Calculations on ZnFeO2 (Fdd2) with r²SCAN+U+rVV10 yield a maximum local moment m_max of 3.28 μ_B, a magnetisation μ_0M of 0.00 T and a lowest energy among non-FM spin configurations, referenced to FM of -73 meV per magnetic atom.

With r²SCAN, we obtain for YbYAs (I4/mmm) a maximum local moment m_max of 0.30 μ_B, a magnetisation μ_0M of 0.09 T, a magnitude of the spin polarisation of the Fermi-level density of states of 60 % and a lowest energy among non-FM spin configurations, referenced to FM of 3 meV per magnetic atom.

Calculations on europium disilicide (P6/mmm, #191) with r²SCAN yield a maximum local moment m_max of 6.73 μ_B, a magnetisation μ_0M of 0.00 T, a magnitude of the spin polarisation of the Fermi-level density of states of 0.0 % and a lowest energy among non-FM spin configurations, referenced to FM of -20 meV per magnetic atom.

Calculations on Ac4Cu3IrO12 (P2/m) with r²SCAN (remark: the magnetic order is undecided) yield a maximum local moment m_max of 0.82 μ_B, a magnetisation μ_0M of 0.10 T and a magnitude of the spin polarisation of the Fermi-level density of states of 36 %.

Calculations on Mn₂TiMoO₆ (R3, #146) with r²SCAN+U (remark: the magnetic order is undecided) yield a maximum local moment m_max of 4.16 μ_B, a magnetisation μ_0M of 0.00 T and a lowest energy among non-FM spin configurations, referenced to FM of -49.9 meV per magnetic atom.

Calculations on Cu₂NiSnS₅ (R3m, #160) with r²SCAN yield a maximum local moment m_max of 0.83 μ_B, a magnetisation μ_0M of 0.00 T, a magnitude of the spin polarisation of the Fermi-level density of states of 0.0 % and a lowest energy among non-FM spin configurations, referenced to FM of -4 meV per magnetic atom.

Calculations on CaUF₆ (P6̄, #174) with r²SCAN yield a maximum local moment m_max of 1.69 μ_B, a magnetisation μ_0M of 0.00 T and a lowest energy among non-FM spin configurations, referenced to FM of -5 meV per magnetic atom.

Calculations on K₄Fe₂O₃ (Ama2, #40) with r²SCAN yield a maximum local moment m_max of 2.52 μ_B, a magnetisation μ_0M of 0.00 T and a lowest energy among non-FM spin configurations, referenced to FM of -111 meV per magnetic atom.

With r²SCAN+U, we obtain for CoCrVO₇ (P1̄, #2) a maximum local moment m_max of 2.83 μ_B, a magnetisation μ_0M of 0.00 T and a lowest energy among non-FM spin configurations, referenced to FM of -2 meV per magnetic atom.

With r²SCAN+rVV10, we obtain for LiNbO3-type LiOsO3 (R3c) a maximum local moment m_max of 1.02 μ_B and a magnetisation μ_0M of 0.00 T.

Calculations on MnPtAs (P4/nmm) with PBE yield a maximum local moment m_max of 3.69 μ_B, a magnetisation μ_0M of 0.93 T, a magnitude of the spin polarisation of the Fermi-level density of states of 34 % and a lowest energy among non-FM spin configurations, referenced to FM of 31 meV per magnetic atom.

Calculations on uranium monoarsenide (R3̄m, #166) with r²SCAN (remark: the magnetic order is undecided) yield a maximum local moment m_max of 2.45 μ_B, a magnetisation μ_0M of 0.64 T, a magnitude of the spin polarisation of the Fermi-level density of states of 60 % and a lowest energy among non-FM spin configurations, referenced to FM of 0.0 meV per magnetic atom. Experiment gives UAs (NaCl type, Fm-3m) an ordered moment of 2.2 μB (for U, low-temperature f1A magnetic phase, neutron diffraction).